DFT results

K2Hf3Pd9As3P4 (space group P2_1/m, No. 11) / r2SCAN+rVV10 / net moment 0.00 μB/atom
CdIn2SnN4 (space group I-42m, No. 121) / HSE06+D3 / calculated band gap 0.63 eV
Ti2CN (space group Pmma, No. 51) / r²SCAN / bulk modulus 281 GPa
marcasite-type RuAs2 / an optimally tuned hybrid (PBE-based, with a spin-orbit correction) / calculated excess of the least direct gap over the band gap, by the optimally tuned hybrid 0.43 eV
beta-MgMoO4 (space group C2/m, No. 12), (110) facet / r2SCAN+rVV10 / ionization energy 7.16 eV
LiCu2PS4 (space group Pmn2_1, No. 31) / r²SCAN / calculated band gap 1.84 eV
Sn3Sb2Te3 (space group R3m) / HSE06 / calculated least direct gap 0.25 eV
BiScS3 (space group Pnma, No. 62) / HSE06+D3 (remark: with spin-orbit coupling) / energy above competing phases 32 meV/atom
Cs2S3O10 (space group C2/c) / r2SCAN+rVV10 / net moment 0.00 μB/atom
ScTiFe4 (space group F-43m, No. 216), (311) facet / r²SCAN / surface energy 2.33 J/m2
InSiS3 (space group P-31m, No. 162) / optB86b-vdW / energy of formation -0.63 eV/atom
Fe8BeBAs4 (space group I422, No. 97) / r²SCAN / bulk modulus 118 GPa
Y2Mg2Ni (space group I4/mmm, No. 139) / LDA / shear modulus 30 GPa / Young's modulus 78 GPa
Pb3Ir4O14 (space group R-3m, No. 166) / r²SCAN / net moment 0.08 μB/atom
HfMn6Sn6 (space group P6/mmm, No. 191), (0001) facet / r²SCAN / work function 4.60 eV
Ba7Zr8O24 (space group Pm-3m) / r²SCAN / volume 15.2 Å³/atom
GaCrRh2O6 (space group C2/c, No. 15) / HSE06 / volume 10.1 Å³/atom
Ge (space group P6_122, No. 178) / r2SCAN+rVV10 / mean surface energy of the equilibrium shape 1.11 J/m² / share of the equilibrium shape on its main form of face 39 % / flatness of the equilibrium shape 1 / elongation of the equilibrium shape 1.15 / sphericity of the equilibrium shape 0.96 / formation energy of a 5 nm particle 0.271 eV per atom; vs measured: Ge (Fd-3m): surface energy = 1.06 J/m² ({111} implied)
Hf3O (space group Cmmm, No. 65) / r²SCAN / volume 17.0 Å³/atom
NaZn3GaSe5 (space group P2_12_12_1, No. 19) / r²SCAN / volume 23.0 Å³/atom
Ge3SiO8 (space group P2_1/c, No. 14) / r²SCAN / hole self-trapping energy 0.13 eV / depth of the self-trapped hole's level 0.91 eV
SrNdGaO4 (space group Pna2_1, No. 33) / r²SCAN / volume 13.2 Å³/atom
Ni6IrAl6Si2 (space group R-3m) / OFR2 / volume 12.3 Å³/atom
In2AlN3 (space group Cmc2_1, No. 36), interstitial Cu / r²SCAN / volume that one added Cu atom takes up 13.6 Å³ / change of the cell's net moment with one Cu atom added 0.00 μB